revTPSS run on CsCl-type BaO (Pm-3m) finished: reciprocal of the direction-averaged inverse hole effective mass = 0.863 mₑ
GGA-PBEsol run on orthorhombic Pb1 Se3 Te1 Zn3 (Imm2, No. 44) finished: reciprocal of the direction-averaged inverse hole effective mass = 0.603 mₑ